DFT results

baddeleyite (zirconia), Sr_Zr–Ta_Zr, charge 0, spin 1/2, about C1 symmetry, nucleus: Zr with 7 O at 2.03 to 2.47 Å, 2.04 Å from the atom with the most spin | DD-PBE0 on HSE06 geometries (remark: this charge is never the stable one) | quadrupole interaction constant eQV_zz/h for zirconium-91: 29.8 MHz | ∫(ρ↑ − ρ↓) dV over the atom's Voronoi cell: -0.016 electrons